Computed values

crystal & case & functional & remark & only stable charge [e] \\
\hline
antimonselite (Sb2Se3) & lithium at an interstitial site (Li_i) & DD-RSH-CAM & a lower state may be missing; the carriers may be the host's own; a further charge may be stable; this method missed its lab check & 1 \\